Simulation summary

Calculations on tetragonal Ti4AlAg3 in I4/mmm, No. 139 with DFT (PBEsol) yield a compression modulus of 127 GPa.
With HSE06 hybrid DFT, we obtain for LaRu2Si2N in I4/mmm (+1.5% uniaxial strain along [110]) (remark: without LO-TO splitting) a maximum zone-center phonon frequency (no LO-TO splitting) of 990 cm-1.
Calculations on monoclinic TiSiN2O in Cc, No. 9 with r2SCAN meta-GGA yield a cell parameter a of 9.546 Å, a lattice constant b of 5.802 Å, a length of lattice vector c of 5.084 Å, a mass density of 2.830 g/cm³, a nearest-neighbor distance averaged over all atoms of 1.707 Å and a conventional unit cell angle β of 90.26 °.
With r2SCAN meta-GGA, we obtain for NbMoN in P4/nmm (+2% biaxial strain in the (001) plane) a lowest optical phonon frequency at Γ (imaginary shown as negative) of 133.9 cm-1.
Calculations on trigonal BaTiWO6 in P312, No. 149 with DFT-LDA yield a ⟨ε∞⟩ of 4.545, an orientationally averaged refractive index in the long-wavelength limit of 2.132 and a birefringence Δn (ne − no) of -0.362.
Calculations on Li2InScSe3S in P1 with DFT-LDA yield an atomic volume of 24 Å3/atom.
With HSE06 hybrid DFT, we obtain for tetragonal TiV2Sb in P4_2/mmc, No. 131 a lowest optical phonon frequency at Γ (imaginary shown as negative) of 74.80 cm-1.
Calculations on trigonal Cs2NaIrCl6 in P-3m1, No. 164 with DFT (PBEsol) yield a static dielectric constant κ of 6.
With PET-OMat-S (machine-learned potential), we obtain for tetragonal Fe2CuAl3 in P4/mmm, No. 123 (uniaxial [110] strain of -0.75%) a total energy per atom referenced to zero strain of 0.519 meV atom⁻¹ and a uniaxial stress (+ tensile, − compressive) of -1.780 GPa.
With DFT (PBEsol), we obtain for hexagonal Hf4ZnGaN2 in P-6m2, No. 187 an electronic density of states near the Fermi level (within about 0.2 eV) of 0.305 states/eV per atom, a Voigt–Reuss–Hill shear modulus of 102.5 GPa, a Hill Young's modulus EH of 254.3 GPa, an elastic constant C11 of 302.4 GPa, an elastic constant C12 of 88.07 GPa and an elastic constant C13 of 108.4 GPa.
Calculations on hexagonal AgCu2Ga in P-6m2, No. 187 with DFT-LDA yield an atomic volume of 13 Å3/atom.
Calculations on orthorhombic TiTaW2 in Pmmm, No. 47 with EAM (force field) yield an atomic volume of 17 Å3/atom.
With DFT (PBEsol), we obtain for trigonal Ga2Al2AsSb3 in P3m1, No. 156 (-2% isotropic strain within the (11-20) plane) an electronic density of states near the Fermi level (within about 0.2 eV) of 0.034 states/eV per atom, a total energy per atom referenced to zero strain of 7.807 meV atom⁻¹ and a mean in-plane stress σ∥ (positive = tensile) of -2.307 GPa.
Calculations on hexagonal MgSn5 in P-62m, No. 189 (uniaxial [0001] strain of +1.5%) with DFT (PBEsol) yield a lowest optical phonon frequency at Γ (imaginary shown as negative) of 21.62 cm-1.
With SCAN, we obtain for rhombohedral Cd2Pb2SeTe3 in R3m, No. 160 (same cell size and shape as Cd2Hg2SeTe3) a calculated minimum direct band gap of 1.079 eV.
Calculations on trigonal MgMnTeO6 in P312, No. 149 with DFT (PBEsol) (remark: not the ground state; without LO-TO splitting) yield a maximum zone-center phonon frequency (no LO-TO splitting) of 670 cm-1.
In the lab, NiMn (L1_0, P4/mmm) shows a band gap of 0 eV (a metal, no gap). Calculations on NiMn in R-3m with r²SCAN+rVV10 yield a calculated band-gap energy of 0.0 eV.
Calculations on orthorhombic Hf5ZrGa2N2 in Amm2, No. 38 with r2SCAN meta-GGA yield an electronic density of states near the Fermi level (within about 0.2 eV) of 0.471 states/eV per atom.
Calculations on triclinic CuZnI3Br in P1, No. 1 with DFT-LDA yield an electronic density of states near the Fermi level (within about 0.2 eV) of 1.104 states/eV per atom.
With DFT (PBEsol), we obtain for hexagonal Ti3Ru3BP2 in P-62m, No. 189 a compression modulus of 243 GPa.
Calculations on monoclinic ZnSnS2 in C2/m, No. 12 with HSE06 hybrid DFT yield a calculated minimum direct band gap of 1.221 eV and a directional harmonic mean hole mass ⟨1/mh*⟩⁻¹ of 0.361 m_e.
Calculations on trigonal CdZn5S4Se2 in P3m1, No. 156 (+2.25% shear deformation between [0001] and [11-20]) with DFT (PBEsol) yield a lowest optical phonon frequency at Γ (imaginary shown as negative) of 31.15 cm-1, a ⟨ε∞⟩ of 6.582 and an orientationally averaged refractive index in the long-wavelength limit of 2.566.
With HSE06 hybrid DFT, we obtain for cubic SrLaAgIn in F-43m, No. 216 a lowest optical phonon frequency at Γ (imaginary shown as negative) of 53.99 cm-1.
Calculations on rhombohedral InGaPSb in R3m, No. 160 with DFT-LDA yield an electronic density of states near the Fermi level (within about 0.2 eV) of 0.143 states/eV per atom.